First-principles data

We ran HSE06 on r2SCAN geometries on an O atom (bonded to 1 In and 3 Ga; to 3 Ga without the defect; 3.13 Å from the defect) at an O vacancy with one H 4.3 Å away (charge +1; as H on metal; the missing O was bonded to 1 In and 2 Ga; the metals nearest to the vacant site are Ga at 1.9 Å, In at 2.0 Å, Ga at 2.3 Å, In at 2.9 Å and Ga at 3.5 Å) in amorphous In-Ga oxide (In:Ga = 1:2) (remark: such values missed their lab check; a learned potential made the glass) and found that its quadrupole coupling C_Q of ¹⁷O is -1.86 MHz.

When an O atom (bonded to 2 In and 1 Ga; 3.57 Å from the defect) at interstitial H (charge +1; as a hydroxyl; nearest metals Ga at 2.4 Å, Zn at 2.7 Å, In at 2.7 Å, Ga at 2.8 Å and In at 3.2 Å) in amorphous In-Ga-Zn oxide (In:Ga:Zn = 3:2:1) is calculated with HSE06 on r2SCAN geometries (remark: such values missed their lab check; a learned potential made the glass), the quadrupole coupling C_Q of ¹⁷O is 5.67 MHz.

We ran HSE06 on r2SCAN geometries on an O atom (bonded to 2 Ga and 2 Zn at 1.91 to 2.25 Å) in Ga-Zn-O in the amorphous phase (Ga:Zn at. ratio 1:1) (melt-quench model no. 8, without defects) (remark: such values missed their lab check; a learned potential made the glass) and found that its quadrupole coupling C_Q of ¹⁷O is 3.86 MHz.

We ran LAK on r2SCAN geometries on an O atom (bonded to 1 In, 1 Ga and 1 Zn; 3.42 Å from the defect) at an O vacancy (charge +2; the missing O was bonded to 1 In and 2 Ga; nearest metals Ga at 2.1 Å, In at 2.1 Å, Ga at 2.6 Å, Ga at 3.0 Å and In at 3.5 Å) in amorphous In-Ga-Zn oxide (In:Ga:Zn = 1:4:1) (remark: such values missed their lab check; a learned potential made the glass) and found that its quadrupole coupling C_Q of ¹⁷O is 4.29 MHz.

We ran LAK on r2SCAN geometries on an O atom (bonded to 2 Ga and 1 Zn; to 2 Ga and 2 Zn without the defect; 2.87 Å from the defect) at interstitial H (charge +1; as a hydroxyl; nearest metals Zn at 2.5 Å, In at 2.7 Å, Zn at 3.0 Å, Zn at 3.1 Å and Ga at 3.4 Å) in a-InGaZnO4 at a low density of 5.24 g/cm³ (remark: such values missed their lab check; a learned potential made the glass; includes a lasting rearrangement of the glass) and found that its quadrupole coupling C_Q of ¹⁷O is 4.63 MHz.